Simulation summary

α-cristobalite SiO2(101) with 4.9 single silanols per nm², C atom (in C2H7HfO2S; bonded to 3 H and O; one of 2 alike) of the adsorbed product of the step O-Hf(OMe)3* + H2S → O-Hf(OMe)2(SH)* + MeOH (earlier: Hf(OMe)4 monomer binds at O-H and loses OMe as MeOH), coverage 0.61 per nm² / r²SCAN ΔSCF on r²SCAN+rVV10 geometries (remark: not checked against measurements; the product may have lower forms) / core-level C 1s binding-energy shift (relative to C bonded to 3 H and O in gaseous Hf(OMe)4): -0.13 eV / initial-state part of the C 1s shift (relative to C bonded to 3 H and O in gaseous Hf(OMe)4): 0.65 eV / final-state (screening) part of the C 1s shift (relative to C bonded to 3 H and O in gaseous Hf(OMe)4): -0.78 eV